PBEsol gives Cl solute at the Σ17 (530)[001] symmetrical tilt GB in bcc W (1 solute atom per 0.88 nm²) (remark: the same calculation in r2SCAN missed its lab check) a segregation energy from a substitutional site in bulk W (negative if bound) (most stable site) of -2.35 eV.